Calculated properties

* amorphous indium zinc oxide with an atomic In:Zn ratio of 1:5, H atom (neighbours Zn at 1.64 Å (which has 3 O), Zn at 1.81 Å (3 O); nearest O at 2.67 and 2.72 Å) at an O vacancy holding one H (charge -1; as H on metal; the missing O was bonded to 2 In and 2 Zn; nearest metals Zn at 1.8 Å, Zn at 2.0 Å, In at 2.3 Å, In at 2.7 Å and Zn at 3.4 Å): HSE06 on r2SCAN geometries (remark: such values missed their lab check, which had only other elements; a learned potential made the glass; it may ionize in a larger cell; metals trap two of the electrons, and in HSE06 such forms are almost never as stable as charge +1) ²H NMR quadrupolar coupling parameter C_Q 0.063 MHz, quadrupolar asymmetry 0.31
* amorphous 3:2:1 indium-gallium-zinc oxide, H atom (neighbours Zn at 1.70 Å (which has 4 O), Zn at 1.82 Å (5 O); nearest O at 2.56 and 2.63 Å) at interstitial H (charge -1; as H on metal; nearest metals Zn at 1.7 Å, Zn at 1.8 Å, Ga at 3.1 Å, Zn at 3.1 Å and Ga at 3.2 Å): DFT-r2SCAN (remark: such values missed their lab check, which had only other elements; a learned potential made the glass; usually not the lowest form at this charge) ²H NMR quadrupolar coupling parameter C_Q 0.059 MHz, quadrupolar asymmetry 0.13
* amorphous indium zinc oxide with an atomic In:Zn ratio of 1:3, H atom (neighbours Zn at 1.61 Å (which has 3 O), Zn at 2.04 Å (4 O), In at 2.31 Å (5 O); nearest O at 2.66 and 2.80 Å) at an O vacancy holding one H (charge +1; as H on metal; the missing O was bonded to 1 In and 3 Zn; nearest metals Zn at 1.7 Å, Zn at 2.2 Å, In at 2.2 Å, Zn at 2.5 Å and Zn at 3.2 Å): DFT-r2SCAN (remark: such values missed their lab check, which had only other elements; a learned potential made the glass) ²H NMR quadrupolar coupling parameter C_Q 0.059 MHz, quadrupolar asymmetry 0.25
* amorphous Ga-Zn oxide (Ga:Zn = 1:2), H atom (neighbours Ga at 1.63 Å (which has 4 O), Zn at 1.76 Å (3 O); nearest O at 2.46 and 2.52 Å) at an O vacancy with one H 3.9 Å away (charge -1; as H on metal; the missing O was bonded to 1 Ga and 3 Zn; the metals nearest to the vacant site are Zn at 1.5 Å, Zn at 1.6 Å, Zn at 1.8 Å, Zn at 2.0 Å and Zn at 3.3 Å): HSE06 on r2SCAN geometries (remark: such values missed their lab check, which had only other elements; a learned potential made the glass; metals trap two of the electrons, and in HSE06 such forms are almost never as stable as charge +1) ²H NMR quadrupolar coupling parameter C_Q 0.092 MHz, quadrupolar asymmetry 0.04
* amorphous form of Ga₂O₃, H atom (neighbours Ga at 1.55 Å (which has 4 O), Ga at 1.95 Å (3 O); nearest O at 2.54 and 2.55 Å) at an O vacancy holding one H (charge -1; as H on metal; the missing O was bonded to 3 Ga; nearest metals Ga at 1.5 Å, Ga at 1.8 Å, Ga at 2.2 Å, Ga at 3.3 Å and Ga at 3.4 Å): DFT-r2SCAN (remark: such values missed their lab check, which had only other elements; a learned potential made the glass; metals trap two of the electrons) ²H NMR quadrupolar coupling parameter C_Q 0.084 MHz, quadrupolar asymmetry 0.20
* amorphous gallium zinc oxide with an atomic Ga:Zn ratio of 1:1, H atom (of a hydroxyl; nearest O at 0.994 and 1.69 Å; its O has Ga at 1.88 Å (which has 5 O), Zn at 2.02 Å (4 O)) at interstitial H (charge +1; as a hydroxyl; nearest metals Zn at 2.2 Å, Ga at 2.3 Å, Zn at 2.4 Å, Zn at 2.6 Å and Ga at 2.6 Å): DFT-r2SCAN (remark: such values missed their lab check, which had only other elements; a learned potential made the glass) ²H NMR quadrupolar coupling parameter C_Q 0.204 MHz, quadrupolar asymmetry 0.10
* amorphous form of InGaZnO₄, H atom (neighbours In at 1.80 Å (which has 5 O), In at 2.25 Å (5 O), In at 2.35 Å (5 O); nearest O at 2.28 and 2.45 Å) at an O vacancy with one H 3.4 Å away (charge -1; as H on metal; the missing O was bonded to 3 In and 1 Ga; the metals nearest to the vacant site are Ga at 1.5 Å, Zn at 1.9 Å, Ga at 2.2 Å, Zn at 3.2 Å and Ga at 3.3 Å): HSE06 on r2SCAN geometries (remark: such values missed their lab check, which had only other elements; a learned potential made the glass; metals trap two of the electrons, and in HSE06 such forms are almost never as stable as charge +1) ²H NMR quadrupolar coupling parameter C_Q 0.042 MHz, quadrupolar asymmetry 0.14
* amorphous 2:1:2 indium-gallium-zinc oxide, H atom (of a hydroxyl; nearest O at 0.978 and 1.99 Å; its O has Zn at 1.96 Å (which has 4 O), Zn at 1.96 Å (4 O), Zn at 2.19 Å (5 O)) at interstitial H (charge +1; as a hydroxyl; nearest metals Zn at 2.4 Å, Zn at 2.5 Å, Zn at 2.5 Å, In at 2.6 Å and In at 3.0 Å): LAK on r2SCAN geometries (remark: such values missed their lab check, which had only other elements; a learned potential made the glass; includes a lasting rearrangement of the glass) ²H NMR quadrupolar coupling parameter C_Q 0.255 MHz, quadrupolar asymmetry 0.08
* amorphous 1:4:1 indium-gallium-zinc oxide, H atom (neighbours Zn at 1.64 Å (which has 4 O), Zn at 1.78 Å (4 O); nearest O at 2.44 and 2.48 Å) at an O vacancy holding one H (charge -1; as H on metal; the missing O was bonded to 3 Ga and 1 Zn; nearest metals Ga at 1.5 Å, Ga at 1.8 Å, Zn at 2.2 Å, Ga at 2.4 Å and Zn at 3.4 Å): HSE06 on r2SCAN geometries (remark: such values missed their lab check, which had only other elements; a learned potential made the glass; it may ionize in a larger cell; metals trap two of the electrons, and in HSE06 such forms are almost never as stable as charge +1) ²H NMR quadrupolar coupling parameter C_Q 0.049 MHz, quadrupolar asymmetry 0.69
* amorphous indium gallium oxide with an atomic In:Ga ratio of 1:5, H atom (of a hydroxyl; nearest O at 0.978 and 1.75 Å; its O has Ga at 1.91 Å (which has 6 O), Ga at 2.13 Å (4 O), Ga at 2.18 Å (5 O)) at interstitial H (charge -1; as a hydroxyl; nearest metals Ga at 2.2 Å, Ga at 2.3 Å, Ga at 2.3 Å, Ga at 2.6 Å and Ga at 2.7 Å): HSE06 on r2SCAN geometries (remark: such values missed their lab check, which had only other elements; a learned potential made the glass; metals trap two of the electrons, and in HSE06 such forms are almost never as stable as charge +1; includes a lasting rearrangement of the glass) ²H NMR quadrupolar coupling parameter C_Q 0.246 MHz, quadrupolar asymmetry 0.07
* amorphous indium zinc oxide with an atomic In:Zn ratio of 5:1, H atom (neighbours In at 1.76 Å (which has 5 O), In at 1.94 Å (4 O), In at 2.14 Å (6 O); nearest O at 2.22 and 2.47 Å) at interstitial H (charge -1; as H on metal; nearest metals In at 1.8 Å, In at 1.9 Å, In at 2.1 Å, Zn at 3.1 Å and In at 3.4 Å): LAK on r2SCAN geometries (remark: such values missed their lab check, which had only other elements; a learned potential made the glass; the structure isn't a minimum in HSE06; usually not the lowest form at this charge) ²H NMR quadrupolar coupling parameter C_Q 0.070 MHz, quadrupolar asymmetry 0.56
* amorphous indium gallium oxide with an atomic In:Ga ratio of 2:1, H atom (of a hydroxyl; nearest O at 0.985 and 1.74 Å; its O has In at 2.17 Å (which has 6 O), In at 2.29 Å (5 O), In at 2.38 Å (6 O)) at interstitial H (charge -1; as a hydroxyl; nearest metals In at 2.4 Å, Ga at 2.4 Å, In at 2.6 Å, In at 2.6 Å and In at 3.1 Å): DFT-r2SCAN (remark: such values missed their lab check, which had only other elements; a learned potential made the glass; metals trap two of the electrons, and in HSE06 such forms are almost never as stable as charge +1; includes a lasting rearrangement of the glass) ²H NMR quadrupolar coupling parameter C_Q 0.231 MHz, quadrupolar asymmetry 0.07
* amorphous In-Ga-Zn oxide (In:Ga:Zn = 2:1:3), H atom (neighbours In at 1.78 Å (which has 4 O), Zn at 1.80 Å (3 O); nearest O at 2.48 and 2.57 Å) at an O vacancy holding one H (charge -1; as H on metal; the missing O was bonded to 2 In and 1 Ga; nearest metals In at 1.9 Å, Ga at 1.9 Å, In at 2.4 Å, Zn at 2.6 Å and Zn at 3.3 Å): DFT-r2SCAN (remark: such values missed their lab check, which had only other elements; a learned potential made the glass; it may ionize in a larger cell; metals trap two of the electrons, and in HSE06 such forms are almost never as stable as charge +1) ²H NMR quadrupolar coupling parameter C_Q 0.068 MHz, quadrupolar asymmetry 0.21
* amorphous gallium zinc oxide with an atomic Ga:Zn ratio of 2:1, H atom (neighbours Ga at 1.60 Å (which has 4 O), Zn at 1.82 Å (5 O); nearest O at 2.41 and 2.47 Å) at interstitial H (charge -1; as H on metal; nearest metals Ga at 1.6 Å, Zn at 1.8 Å, Ga at 2.9 Å, Ga at 3.2 Å and Zn at 3.2 Å): DFT-r2SCAN (remark: such values missed their lab check, which had only other elements; a learned potential made the glass; usually not the lowest form at this charge) ²H NMR quadrupolar coupling parameter C_Q 0.076 MHz, quadrupolar asymmetry 0.19
* amorphous gallium zinc oxide with an atomic Ga:Zn ratio of 1:5, H atom (neighbours Ga at 1.60 Å (which has 3 O), Zn at 1.93 Å (3 O); nearest O at 2.77 and 2.82 Å) at an O vacancy holding one H (charge +1; as H on metal; the missing O was bonded to 1 Ga and 3 Zn; nearest metals Ga at 1.8 Å, Zn at 2.0 Å, Zn at 2.5 Å, Zn at 2.7 Å and Ga at 3.2 Å): HSE06 on r2SCAN geometries (remark: such values missed their lab check, which had only other elements; a learned potential made the glass) ²H NMR quadrupolar coupling parameter C_Q 0.069 MHz, quadrupolar asymmetry 0.22
* amorphous gallium zinc oxide with an atomic Ga:Zn ratio of 5:1, H atom (neighbours Ga at 1.55 Å (which has 3 O), Zn at 2.23 Å (4 O); nearest O at 2.40 and 2.64 Å) at an O vacancy holding one H (charge -1; as H on metal; the missing O was bonded to 3 Ga and 1 Zn; nearest metals Ga at 1.6 Å, Ga at 1.7 Å, Ga at 2.3 Å, Zn at 2.6 Å and Ga at 3.4 Å): DFT-r2SCAN (remark: such values missed their lab check, which had only other elements; a learned potential made the glass; metals trap two of the electrons) ²H NMR quadrupolar coupling parameter C_Q 0.085 MHz, quadrupolar asymmetry 0.06
* amorphous 1:3:6 indium-gallium-zinc oxide, H atom (of a hydroxyl; nearest O at 0.997 and 1.61 Å; its O has Zn at 1.98 Å (which has 4 O), Zn at 2.05 Å (4 O), Zn at 2.08 Å (4 O)) at interstitial H (charge +1; as a hydroxyl; nearest metals Zn at 2.4 Å, Zn at 2.4 Å, Zn at 2.5 Å, Ga at 2.6 Å and Zn at 2.6 Å): LAK on r2SCAN geometries (remark: such values missed their lab check, which had only other elements; a learned potential made the glass) ²H NMR quadrupolar coupling parameter C_Q 0.190 MHz, quadrupolar asymmetry 0.02
* amorphous In-Ga-Zn oxide (In:Ga:Zn = 1:2:1), H atom (neighbours In at 1.75 Å (which has 4 O), In at 2.29 Å (5 O); nearest O at 2.56 and 2.57 Å) at an O vacancy holding one H (charge -1; as H on metal; the missing O was bonded to 2 In and 1 Ga; nearest metals Zn at 1.6 Å, Ga at 1.7 Å, In at 2.3 Å, In at 2.5 Å and In at 3.7 Å): HSE06 on r2SCAN geometries (remark: such values missed their lab check, which had only other elements; a learned potential made the glass; metals trap two of the electrons, and in HSE06 such forms are almost never as stable as charge +1) ²H NMR quadrupolar coupling parameter C_Q 0.054 MHz, quadrupolar asymmetry 0.28
* amorphous In-Ga-Zn oxide (In:Ga:Zn = 4:1:1), H atom (of a hydroxyl; nearest O at 0.983 and 1.89 Å; its O has In at 2.16 Å (which has 6 O), In at 2.32 Å (6 O), In at 2.48 Å (6 O)) at interstitial H (charge -1; as a hydroxyl; nearest metals In at 2.5 Å, In at 2.5 Å, Zn at 2.5 Å, In at 2.8 Å and In at 3.0 Å): DFT-r2SCAN (remark: such values missed their lab check, which had only other elements; a learned potential made the glass; metals trap two of the electrons, and in HSE06 such forms are almost never as stable as charge +1; includes a lasting rearrangement of the glass) ²H NMR quadrupolar coupling parameter C_Q 0.240 MHz, quadrupolar asymmetry 0.06
* amorphous indium gallium oxide with an atomic In:Ga ratio of 1:1, H atom (of a hydroxyl; nearest O at 1.007 and 1.60 Å; its O has Ga at 1.92 Å (which has 4 O), In at 2.14 Å (5 O)) at interstitial H (charge -1; as a hydroxyl; nearest metals Ga at 2.3 Å, Ga at 2.5 Å, In at 2.5 Å, In at 3.2 Å and In at 3.2 Å): DFT-r2SCAN (remark: such values missed their lab check, which had only other elements; a learned potential made the glass; metals trap two of the electrons, and in HSE06 such forms are almost never as stable as charge +1; includes a lasting rearrangement of the glass) ²H NMR quadrupolar coupling parameter C_Q 0.171 MHz, quadrupolar asymmetry 0.18
* amorphous 5:1:3 indium-gallium-zinc oxide, H atom (neighbours Zn at 1.64 Å (which has 3 O), Zn at 1.73 Å (4 O); nearest O at 2.61 and 2.74 Å) at an O vacancy holding one H (charge -1; as H on metal; the missing O was bonded to 2 In and 2 Zn; nearest metals In at 1.6 Å, In at 2.0 Å, Zn at 2.1 Å, Zn at 3.2 Å and Zn at 3.5 Å): HSE06 on r2SCAN geometries (remark: such values missed their lab check, which had only other elements; a learned potential made the glass; metals trap two of the electrons, and in HSE06 such forms are almost never as stable as charge +1) ²H NMR quadrupolar coupling parameter C_Q 0.068 MHz, quadrupolar asymmetry 0.37
* amorphous 2:3:1 indium-gallium-zinc oxide, H atom (neighbours Ga at 1.58 Å (which has 3 O); nearest O at 2.50 and 2.62 Å) at an O vacancy with one H 6.0 Å away (charge -1; as H on metal; the missing O was bonded to 1 In and 2 Ga; the metals nearest to the vacant site are In at 2.0 Å, Zn at 2.3 Å, Ga at 2.5 Å, Ga at 3.0 Å and In at 3.1 Å): DFT-r2SCAN (remark: such values missed their lab check, which had only other elements; a learned potential made the glass; it may ionize in a larger cell; metals trap two of the electrons, and in HSE06 such forms are almost never as stable as charge +1) ²H NMR quadrupolar coupling parameter C_Q 0.068 MHz, quadrupolar asymmetry 0.18
* amorphous 2:1:1 indium-gallium-zinc oxide, H atom (neighbours Ga at 1.55 Å (which has 3 O); nearest O at 2.52 and 2.59 Å) at an O vacancy with one H 2.3 Å away (charge -1; as H on metal; the missing O was bonded to 1 In and 2 Ga; the metals nearest to the vacant site are Ga at 1.7 Å, In at 1.7 Å, Ga at 2.2 Å, Zn at 3.2 Å and In at 3.2 Å): DFT-r2SCAN (remark: such values missed their lab check, which had only other elements; a learned potential made the glass; it may ionize in a larger cell; metals trap two of the electrons, and in HSE06 such forms are almost never as stable as charge +1) ²H NMR quadrupolar coupling parameter C_Q 0.081 MHz, quadrupolar asymmetry 0.06
* amorphous 1:1:4 indium-gallium-zinc oxide, H atom (of a hydroxyl; nearest O at 0.990 and 1.75 Å; its O has Ga at 1.87 Å (which has 4 O), Ga at 1.94 Å (5 O)) at interstitial H (charge +1; as a hydroxyl; nearest metals Zn at 2.3 Å, Ga at 2.4 Å, Zn at 2.5 Å, Ga at 2.6 Å and Zn at 3.1 Å): LAK on r2SCAN geometries (remark: such values missed their lab check, which had only other elements; a learned potential made the glass; includes a lasting rearrangement of the glass) ²H NMR quadrupolar coupling parameter C_Q 0.212 MHz, quadrupolar asymmetry 0.08